First-principles data

When Fe on In's site in zinc-blende InP (space group F-43m) (charge -1, 4 unpaired electrons, no free-carrier scattering, 1e20 defects/cm³) is calculated with r2SCAN + T-matrix and Boltzmann transport (remark: this method missed its lab check on dopants that give free carriers; the defect's scattering is probably a little low; leaves out scattering by the defect's spin or reorientation), the reduction of the lattice thermal conductivity at 300 K is 45 % and the added thermal resistivity at 300 K is 13 m K/kW. When a Si atom (in Cl2Si; bonded to 2 Cl, and to O and Ru of the surface) of reacted SiHCl3 (split into Cl2Si (on O and Ru), H (on Ru) and Cl (on Ru)) on Ru(0001) slab with an ordered (2×2) overlayer of O adatoms in threefold hcp positions (¼ monolayer) (coverage 0.99 per nm²) is calculated with r2SCAN+rVV10 (remark: other products may be lower), the shortest bond length Si-Cl is 2.05 Å, the longest bond length Si-Cl is 2.19 Å, the bond length Si-O (to the surface) is 1.61 Å, the bond length Si-Ru (to the surface) is 2.38 Å and the height above the adsorbate-free surface's top heavy atom is 1.0 Å. We ran PBE0-D3(BJ)/SMD//B3LYP-D4 on the combined attack of HF and H3O⁺ in aqueous solution that cleaves the Si–N bond at a Si(NH2)-NH vertex of the Si4(NH)6 cage (silicon nitride cluster model, H on the other vertices) (3 further explicit waters, etchant at 1 mol/L, its parts already together, an alternative to the lowest path found, associative path) (remark: this method missed its lab check; ωB97M-V's Si-N barriers are far below those from measured etch rates) and found that its Gibbs energy barrier at 25 °C (largest rise from the reactants or any minimum reached first) is 28.1 kJ/mol. When Br-covered tetragonal WSi2(112) surface with Si termination (atomic Br adlayer) (1.24 nm² cell) is calculated with rev-vdW-DF2 (remark: the surface itself rearranges; may be far too high, as forms that rebuild the surface were set aside), the work function (10.5 per nm²) is 5.43 eV and the mean Bader charge per adsorbate (10.5 per nm²) is -0.56 e. We ran detailed balance with unit sticking on r2SCAN+rVV10//rev-vdW-DF2 on AlCl adsorbed on the Co (0001) facet (remark: the same calculation in rev-vdW-DF2 missed its lab check on binding energies) and found that its log10 of the desorption rate constant in s⁻¹ (200 °C) is -16.5, its log10 of the desorption rate constant in s⁻¹ (300 °C) is -11.0 and its log10 of the desorption rate constant in s⁻¹ (400 °C) is -7.1. We ran ωB97M-V//r2SCAN+rVV10 on the reaction P(SiH3)3(g) + Cl* → P(SiH3)2* + SiH3Cl(g) (exchange with a surface group; the two bonds swap partners) at a surface Ge atom next to Ge on Si(001) surface with a 2×1 surface unit cell and Cl termination (2.36 nm² cell) (remark: not checked against measurements) and found that its activation barrier (from the adsorbed state) is 0.84 eV, its transition-state energy (relative to the separated reactants) is 0.45 eV and its reverse barrier (from the adsorbed products) is 0.77 eV. When the reaction MoCl5 → MoCl4* + Cl* (opening one of the surface's Si-O bonds) on amorphous SiO2 with a surface F density of 4.1 nm⁻² (1.45 nm² cell) is calculated with rev-vdW-DF2//r2SCAN+rVV10 (remark: not checked against measurements; one patch of a glass that a learned potential made; the slab has a lower form), the reaction energy (from the separated reactants to the adsorbed products) is -0.38 eV. We ran RPBE//rev-vdW-DF2 on surface decomposition of CH3CH* to CH3C* + H* on the Al termination of RuAl(100) and found that its activation barrier from the adsorbed reactant is 1.69 eV. We ran DFT (r2SCAN) on a Zn atom (neighbours O at 1.89, 1.96, 1.97 and 1.98 Å; nearest metal In at 2.91 Å) in amorphous indium gallium zinc oxide with an atomic ratio of In:Ga:Zn = 10:1:1 (defect-free, quenched sample 3) (remark: not checked against measurements; a learned potential made the glass) and found that its initial-state Zn 1s binding-energy shift (relative to its element's mean in the defect-free film) is -0.01 eV. We ran r2SCAN+rVV10 on the reaction [C5H13O2Si]* + Hf(MeCp)2Me(OMe) → Me* + [C5H13O2Si]Hf(MeCp)2(OMe)* (Hf(MeCp)2Me(OMe) = methoxo(methyl)bis(methylcyclopentadienyl)hafnium) at a full inhibitor layer of trimethoxy(propyl)silane (bound by Si(nPr)(OMe)3 + H* → SiC5H13O2* + CH4O; 2.5 per nm²) on OH-terminated amorphous HfO2 (6.7 OH nm⁻²) (1.19 nm² cell) (remark: not checked against measurements; from a constrained structure, not a true saddle; one patch of a glass that a learned potential made) and found that its transition-state energy (relative to the separated reactants) is 2.42 eV and its activation barrier (from the adsorbed state) is 3.25 eV. When an O atom (neighbours Ga at 1.89 Å (which has 4 O), Ga at 1.93 Å (5 O), Zn at 2.15 Å (4 O), Zn at 2.22 Å (4 O); 2.39 Å from the defect) at interstitial H (charge -1; as H on metal; nearest metals Ga at 1.6 Å, Zn at 2.1 Å, Ga at 2.7 Å, Ga at 3.1 Å and Ga at 3.2 Å) in amorphous In-Ga-Zn oxide (In:Ga:Zn = 1:2:1) is calculated with LAK ΔSCF on r2SCAN geometries (remark: not checked against measurements; a learned potential made the glass; usually not the lowest form at this charge; includes a lasting rearrangement of the glass; without the cell's charged background, about 0.2 eV higher per unit of positive charge), the core-level O 1s binding-energy shift (relative to its element's mean in the defect-free film) is 0.28 eV. When the reaction Mo(CO)6 → Mo(CO)5* + CO* at a full inhibitor layer of butanoic acid (bound by nPrCOOH → C4H7O* + O* + ½ H2; 3.9 per nm²) on bare (110) face of molybdenum (1.54 nm² cell) is calculated with rev-vdW-DF2//r2SCAN+rVV10 (remark: not checked against measurements; the inhibitors move aside, over an unknown barrier), the reaction energy (from the separated reactants to the adsorbed products) is 0.17 eV.